In$_8$SnPb (No. 12), -2.4% (010) biaxial strain, out-of-plane dimension fixed
functional: HSE
density of states within about 0.2 eV of the Fermi energy: 0.388 states/eV per atom
strain-induced change in total energy: 9.297 meV atom⁻¹
mean in-plane normal stress in the tension-positive convention: -2.398 GPa

Ag$_2$NiAl$_3$ (No. 123), at the lattice parameters of Rh$_2$NiAl$_3$
functional: optB88-vdW
density of states within about 0.2 eV of the Fermi energy: 0.176 states/eV per atom